DFT results

monoclinic tungsten sulfide selenide (space group #12) was studied in SCAN (remark: doubtful: it includes the strain energy of another functional's geometry), where its energy of mixing from WSe2 and WS2 in the P63/mmc structure equals -0.951 meV/atom.